Task: estimate the r2SCAN result for interstitial Mo in a-C:H (36 at.% H) (net charge 0, mean of per-cell minimum-energy sites) (remark: this method missed its lab check; the glass is a bond-switching model; an electronic state is unsure).
Answer: shortest Mo–X distance (X = any atom) 1.92 Å